{"compound": "Ca2Pt3CuGa4", "space_group": "P-4m2", "system": "Sc-on-Ca substitution, 1 of 8 replaced", "method": "PBEsol", "density of states within about 0.4 eV of the Fermi level [states/eV per atom]": 0.484}
{"compound": "Yb3Pt4", "space_group": "R-3", "system": "neutral Pt vacancy (site 1 of 3), 28-atom cell", "method": "MN12-SX", "density of states within about 0.4 eV of the Fermi level [states/eV per atom]": 0.334}
{"compound": "TaSi2", "space_group": "P3212", "system": "Pb-on-Si substitution, 1 of 18 replaced", "method": "HSE06", "density of states within about 0.4 eV of the Fermi level [states/eV per atom]": 0.245}
{"compound": "CrPt6Sb", "space_group": "P4/mmm", "method": "r2SCAN", "density of states within about 0.4 eV of the Fermi level [states/eV per atom]": 0.856, "spin polarisation near the Fermi level [%]": 44.25, "largest spin moment on one atom [μB]": 3.410}